V2CSn MAX phase in P63/mmc by DFT (PBEsol) -> electronic DOS in a window of about ±0.4 eV centered on the Fermi energy 0.778 states/eV per atom
ScInSe2 in R3m by DFT (PBEsol) -> electronic DOS in a window of about ±0.4 eV centered on the Fermi energy 0.148 states/eV per atom
Sc₂Ir₄SnGe in P4/mmm, no. 123, 1/1 SL by hybrid DFT (HSE06) -> electronic DOS in a window of about ±0.4 eV centered on the Fermi energy 0.193 states/eV per atom
Y₃GaN in Pm3̄m, no. 221 by DFT (PBEsol) -> electronic DOS in a window of about ±0.4 eV centered on the Fermi energy 0.358 states/eV per atom
AgHgGa2O4 in P-6m2 by rSCAN -> electronic DOS in a window of about ±0.4 eV centered on the Fermi energy 0.257 states/eV per atom
D019 Ni₃Sn by DFT (PBEsol) -> electronic DOS in a window of about ±0.4 eV centered on the Fermi energy 0.809 states/eV per atom
FePtNi in P6̄m2, no. 187 by DFT (r2SCAN) -> electronic DOS in a window of about ±0.4 eV centered on the Fermi energy 0.671 states/eV per atom, spin polarization near the Fermi level -60.05 %, largest local spin magnetic moment μ_spin 3.239 μB
3R-NbS₂ by r2SCAN+D3(BJ) -> electronic DOS in a window of about ±0.4 eV centered on the Fermi energy 0.695 states/eV per atom